Crystal, System, Functional, Remark, n-type Schottky barrier with polarisation pointing towards the interface [eV]
zero-bias junction of FE Hf0.5Zr0.5O2(001) (Pca2_1) with Ti-terminated TiN(111) on both sides, "film 8 cation planes thick, ordered alloy, rock-salt TiN strained in-plane to the film, abrupt one-domain model, polarization measured against cubic fluorite, O depleted by 1/6 per outermost cation at the top interface, polarization away from the top interface", TASK on r²SCAN+rVV10 geometries, the same calculation in HSE06 missed its lab check; the film became distorted at an interface, 0.49